rubidium-intercalated graphite (RbC8); PBE+D3; enthalpy of formation: 0.0 eV per atom; vs measured: formation enthalpy -47.8 kJ/mol, or -0.055 eV/atom
wurtzite AlN; HSE06; enthalpy of formation: -1.5 eV per atom; vs measured: formation enthalpy -76.47 kcal/mol (single crystal, 298.15 K, direct nitridation calorimetry)